Simulation summary

* LiBPO4F in Cc: r²SCAN crystal density 2.55 g/cm^3, energy relative to the most stable decomposition products 20 meV/atom, cohesive energy 5.56 eV/atom